DFT results

crystal  symmetry  method  mass density [g/cc]  energy above the convex hull of competing phases [meV/atom]  cohesion energy [eV atom⁻¹]
PbPO3F  No. 144  DFT-r2SCAN  4.68  31  4.86